First-principles data

Q: What does r²SCAN give for Ni₃Pt₁₃ in Amm2?
A: The Ni 3d partial density of states at the Fermi level per eV per Ni atom is 1.17 and the Pt 5d partial density of states at the Fermi level per eV per Pt atom is 1.00.